PET-OMAD-S (machine-learned potential) predicts that ordered Sr2.5Ca0.5Zn2 (P4/mmm, #123) (remark: without LO-TO splitting) has a maximum zone-center phonon frequency (no LO-TO splitting) of 129 cm⁻¹.
PET-OMAD-S (machine-learned potential) predicts that Ti4N (Cmmm, #65) has an atomic volume of 14.1 Å3/atom.
OFR2 predicts that Y6GaTe5 (C2/m, #12) has a N(E) within ~0.4 eV of EF of 0.439 states/eV per atom.
HSE06 predicts that the (100) surface of Zr2Co2Al (P4/mbm, #127) (13.7 Å thick) has a theoretical energy gap of 0.00 eV.
r2SCAN gives the (11-20) surface of Ce2N2Se (P-3m1) (3.9 Å film) an IP of 4.58 eV.
HSE06 predicts that CsRb2CrF6 (Fm-3m) has a formation energy of -2.96 eV per atom.
SCAN+rVV10 gives substitutional Pt on the Cd site in stannite-type copper cadmium tin sulfide (site fraction 1/4) (remark: doubtful: it includes the strain energy of another functional's geometry) a substitution energy of 2.01 eV.
HSEsol predicts that the (11-20) surface of CsGeSbBr6 (P312, #149) (7.2 Å thick) has an IP of 6.77 eV.
MACE-MPA-0 (machine-learned potential) gives Sc3HfTiN4 (C2/m, #12) an atomic volume of 12.5 Å3/atom.
WC predicts that the (110) surface of In2Ge (Fm-3m, #225) (9.5 Å thick) has an electron work function of 4.01 eV.
PBEsol gives the neutral H interstitial in GeSi5 (C222, #21) (48-atom host supercell, Si-rich regime) (remark: doubtful: it relaxed to a cell whose proportions differ from the given one's by over 8%) a formation enthalpy of 1.37 eV.
r2SCAN predicts that the (11-20) surface of GdGa2 (P6/mmm, #191) (8.4 Å thick) (remark: doubtful: it includes the strain energy of another functional's geometry) has a surface energy γ of 1.39 J m-2.
r²SCAN+SOC predicts that the (010) surface of Pd3Au4 (Immm) (9.8 Å film) (remark: doubtful: it includes the strain energy of another functional's geometry) has a surface energy γ of 1.52 J m-2.
PET-OMat-S (machine-learned potential) gives ordered ZrW0.5Mo0.5Cr (C2/m, #12) a formation energy of -0.07 eV per atom.
WC predicts that the (010) surface of VNbO4 (Pbcn, #60) (5.7 Å thick) has a net spin moment of 0.33 μB/atom.
TASK predicts that substitutional vanadium on the Cd site in MgCdHgTe3 (P-4m2, #115) (site fraction 1/4) has a net μ_spin per cell of 3 μ_B and a maximum local spin moment of 2.750 μ_B.
LDA predicts that CuInS2 (Pna21) (remark: doubtful: the gap is so narrow that the bands may be crossed or inverted) has a theoretical Eg^dir of 0.067 eV. Measurements on CuInS2 (chalcopyrite, I-42d) find a band gap of 1.43 eV.
r2SCAN predicts that Ti2Ta2Ru3Cu (R3m, #160) has a N(E) within ~0.4 eV of EF of 0.635 states/eV per atom.
PBEsol predicts that KV5S8 (C2/m, #12) has a N(E) within ~0.4 eV of EF of 0.608 states/eV per atom, a degree of spin polarisation around EF of 3.32 % and a maximum local spin moment of 0.316 μ_B.
HSE06 predicts that the neutral Ga vacancy (site 4 of 5) in a sheet of InGa5TeSe5 (supercell of 36 atoms) (remark: doubtful) has an electron affinity of 5.44 eV.
r2SCAN gives the neutral Cu vacancy in CuBi3O6 (P2/m, #10) (supercell of 40 atoms) a mean radial shift ⟨Δr⟩ of the defect's first neighbours (negative if inward) of 0.572 Å and a largest displacement of a host atom of 0.588 Å.
HSE06 predicts that the (100) surface of ScAsTe (P4/nmm, #129) (7.8 Å thick) has an electron work function of 4.98 eV.
r2SCAN predicts that Mn3CoNi4Al8 (I4/mmm, #139) (remark: doubtful) has an orbital magnetic moment of the most magnetic element of 0.015 μ_B, a ΔE_mix vs. P4/mmm MnNiAl2 and P4/mmm CoNiAl2 of 34.65 meV atom⁻¹, a Poisson's ratio (Hill) of 0.258, an aggregate compressional wave velocity VP of 6.116 km/s, a transverse acoustic velocity vT in polycrystalline form of 3.494 km/s and a θD from the mean sound velocity of 499.4 K.
HSE12 gives substitutional Si on the N site (site 1 of 7) in Ga6AlN7 (R3m, #160) (4.76% Si-doped) a theoretical gap between the highest occupied and lowest unoccupied levels of 0.000 eV.
PBEsol predicts that a neutral Mg vacancy (site 1 of 3) in Mg9In4 (I4/m) (39-atom cell, Mg-rich) (remark: doubtful) has a formation enthalpy of 0.75 eV.
HSE06 predicts that Sn substituting for In in CuIn (P63/mmc) (1 in 12) has a substitution energy of 0.13 eV.
PBEsol predicts that CoPd2Ge8 (P-1, #2) has an atomic volume of 17.4 Å3/atom.
HSE06 gives Pb substituting for Li in Li3NbO4 (I-43m) (1 in 12) (remark: doubtful: it includes the strain energy of another functional's geometry) a substitution energy of 6.29 eV.
optPBE-vdW predicts that the (110) surface of GdCu (Pm-3m) (9.7 Å film) has a net spin moment of 3.58 μB/atom.
r²SCAN+SOC gives substitutional Hf on the Ca site in CaPd4Bi2 (P42/mnm, #136) (site fraction 1/4) (remark: doubtful: it includes the strain energy of another functional's geometry) a substitution energy of 1.46 eV.
HSE06 gives the (11-20) surface of Ni7Cu2 (P-31m, #162) (6.4 Å thick) (remark: doubtful: it includes the strain energy of another functional's geometry) a surface energy γ of 1.41 J m-2.
r²SCAN+SOC predicts that the neutral Ge vacancy (site 1 of 3) in Sr2PtZn3Ge4 (P-4m2, #115) (supercell of 30 atoms) has a N(E) within ~0.4 eV of EF of 0.323 states/eV per atom.